Computed values

Crystal & Symmetry & Method & Polycrystalline transverse sound velocity [km s⁻¹] & Debye temperature from elastic wave velocities [K] \\
\hline
tetragonal Ta$_{2}$CrFe & P4$_{2}$/mmc, no. 131 & MACE-MPA-0 (machine-learned potential) & 2.810 & 383.4 \\
monoclinic silver zinc tin sulfide (Ag$_{2}$ZnSnS$_{4}$) & P2, no. 3 & PET-OMat-S (machine-learned potential) & 1.683 & 196.2 \\
triclinic CdHgZn$_{2}$S$_{4}$ & P1, no. 1 & Stillinger-Weber (force field) & 2.346 & 278.3 \\
triclinic AlPO$_{2}$Se$_{2}$ & P1, no. 1 & DFT (PBEsol) & 2.280 & 272.2 \\